First-principles data

At the DFT-HSE06 level, tetragonal CdLiPSe4(100) (I-4) (15.4 Å slab) shows a calculated direct gap Eg,dir of 2.977 eV.